Within derived from AMSET without the carriers' screening of phonons (r2SCAN's bands fitted to HSE06's, with spin-orbit coupling), and from the phonons' Boltzmann equation (r2SCAN+rVV10), hexagonal antiperovskite Ba3SbN is found to have a maximum p-type thermoelectric figure of merit at 900 K (κL scaled from 300 K) of 0.55. Within derived from AMSET without the carriers' screening of phonons (r2SCAN's bands fitted to HSE06's, with spin-orbit coupling), and from the phonons' Boltzmann equation (r2SCAN), chalcopyrite SnMgP2 is found to have a maximum p-type thermoelectric figure of merit at 900 K (κL scaled from 300 K) of 0.382. Within derived from AMSET without the carriers' screening of phonons (r2SCAN's bands fitted to HSE06's, with spin-orbit coupling), and from the phonons' Boltzmann equation (r2SCAN+rVV10), Mg2ZnAs2 in P3m1 is found to have a maximum p-type thermoelectric figure of merit at 900 K (κL scaled from 300 K) of 0.76. Within derived from AMSET without the carriers' screening of phonons (r2SCAN's bands fitted to HSE06's, with spin-orbit coupling), and from the phonons' Boltzmann equation (r2SCAN+rVV10), Sr2SbBr in R-3m, rhombohedral is found to have a maximum p-type thermoelectric figure of merit at 900 K (κL scaled from 300 K) of 0.399. In2ZnAg2S5 in Cm, monoclinic was studied in derived from AMSET without the carriers' screening of phonons (r2SCAN's bands fitted to HSE06's, with spin-orbit coupling), and from the phonons' Boltzmann equation (r2SCAN), where its maximum p-type thermoelectric figure of merit at 900 K (κL scaled from 300 K) equals 0.73. Within derived from AMSET without the carriers' screening of phonons (r2SCAN's bands fitted to HSE06's, with spin-orbit coupling), and from the phonons' Boltzmann equation (r2SCAN+rVV10), In2SiTe in I-42d, tetragonal is found to have a maximum p-type thermoelectric figure of merit at 900 K (κL scaled from 300 K) of 0.98. Within derived from AMSET without the carriers' screening of phonons (r2SCAN's bands fitted to HSE06's, with spin-orbit coupling), and from the phonons' Boltzmann equation (r2SCAN+rVV10), guanajuatite (bismuth(III) selenide) is found to have a maximum p-type thermoelectric figure of merit at 900 K (κL scaled from 300 K) of 1.015. Within derived from AMSET without the carriers' screening of phonons (r2SCAN's bands fitted to HSE06's, with spin-orbit coupling), and from the phonons' Boltzmann equation (r2SCAN), Mg4ZnSe5 in Cmc21 (temperature: 300) is found to have a maximum p-type thermoelectric figure of merit at 900 K (κL scaled from 300 K) of 0.112. Ca2P2Se6 in P2_1/c, monoclinic was studied in derived from AMSET without the carriers' screening of phonons (r2SCAN's bands fitted to HSE06's, with spin-orbit coupling), and from the phonons' Boltzmann equation (r2SCAN+rVV10), where its maximum p-type thermoelectric figure of merit at 900 K (κL scaled from 300 K) equals 0.477. Ba9Nb2OCN10 in P-1, triclinic was studied in derived from AMSET without the carriers' screening of phonons (r2SCAN's bands fitted to HSE06's, with spin-orbit coupling), and from the phonons' Boltzmann equation (r2SCAN), where its maximum p-type thermoelectric figure of merit at 900 K (κL scaled from 300 K) equals 0.0455. Zn2OS in I-42d, tetragonal was studied in derived from AMSET without the carriers' screening of phonons (r2SCAN's bands fitted to HSE06's, with spin-orbit coupling), and from the phonons' Boltzmann equation (r2SCAN), where its maximum p-type thermoelectric figure of merit at 900 K (κL scaled from 300 K) equals 0.101. BeZn3Te4 in I-42m, tetragonal (temperature: 300) was studied in derived from AMSET without the carriers' screening of phonons (r2SCAN's bands fitted to HSE06's, with spin-orbit coupling), and from the phonons' Boltzmann equation (r2SCAN+rVV10), where its maximum p-type thermoelectric figure of merit at 900 K (κL scaled from 300 K) equals 0.335. Within derived from AMSET without the carriers' screening of phonons (r2SCAN's bands fitted to HSE06's, with spin-orbit coupling), and from the phonons' Boltzmann equation (r2SCAN), PaLaS4 in R-3m, rhombohedral is found to have a maximum p-type thermoelectric figure of merit at 900 K (κL scaled from 300 K) of 0.61. PtNa2C2 in P-3m1, trigonal was studied in derived from AMSET without the carriers' screening of phonons (r2SCAN's bands fitted to HSE06's, with spin-orbit coupling), and from the phonons' Boltzmann equation (r2SCAN+rVV10), where its maximum p-type thermoelectric figure of merit at 900 K (κL scaled from 300 K) equals 0.951. Within derived from AMSET without the carriers' screening of phonons (r2SCAN's bands fitted to HSE06's, with spin-orbit coupling), and from the phonons' Boltzmann equation (r2SCAN+rVV10), ordered Mg0.5Zn0.5S in P-4m2, tetragonal is found to have a maximum p-type thermoelectric figure of merit at 900 K (κL scaled from 300 K) of 0.238. Al2MgSiN4 in I-42m, tetragonal was studied in derived from AMSET without the carriers' screening of phonons (r2SCAN's bands fitted to HSE06's, with spin-orbit coupling), and from the phonons' Boltzmann equation (r2SCAN+rVV10), where its maximum p-type thermoelectric figure of merit at 900 K (κL scaled from 300 K) equals 0.0148. GaMg2AgSe4 in I-42m, tetragonal was studied in derived from AMSET without the carriers' screening of phonons (r2SCAN's bands fitted to HSE06's, with spin-orbit coupling), and from the phonons' Boltzmann equation (r2SCAN+rVV10), where its maximum p-type thermoelectric figure of merit at 900 K (κL scaled from 300 K) equals 0.59. AlHg2CuTe4 in I-4, tetragonal (temperature: 300) was studied in derived from AMSET without the carriers' screening of phonons (r2SCAN's bands fitted to HSE06's, with spin-orbit coupling), and from the phonons' Boltzmann equation (r2SCAN+rVV10), where its maximum p-type thermoelectric figure of merit at 900 K (κL scaled from 300 K) equals 1.894.